Calculated properties

- gaseous SbCl3(SMe2)⁻, doublet, anion of: trichloro(dimethyl sulfide)antimony: ωB97X-D3(BJ) highest Hirshfeld-partitioned spin population at a single Cl center 0.07, Hirshfeld spin population on the dimethyl sulfide ligand 0.04